According to r2SCAN, MgNbZn6 (P4/mmm) has an Im ε_inter at ħω = 0.5 eV of 64, an Im ε_inter at ħω = 0.75 eV of 50, an Im ε_inter at ħω = 1 eV of 25, an Im ε_inter at ħω = 1.25 eV of 28, an Im ε_inter at ħω = 1.5 eV of 35 and an Im ε_inter at ħω = 2 eV of 28.
According to r2SCAN+rVV10, HfZrBiSb (P-6m2) has a spectral reflectance R(λ) at 450 nm of 46 %, a spectral reflectance R(λ) at 550 nm of 45 %, a spectral reflectance R(λ) at 633 nm of 48 % and a spectral reflectance R(λ) at 650 nm of 49 %.
At the r2SCAN level, CaRh4O8 (R-3m) shows an Im ε_inter at ħω = 0.5 eV of 5.6, an Im ε_inter at ħω = 0.75 eV of 3.5, an Im ε_inter at ħω = 1 eV of 2.7, an Im ε_inter at ħω = 1.25 eV of 2.3, an Im ε_inter at ħω = 1.5 eV of 1.2 and an Im ε_inter at ħω = 2 eV of 0.53.
According to r2SCAN, Mg3Cu7Zn2 (R-3m) has a volume per atom of 14 Å3/atom.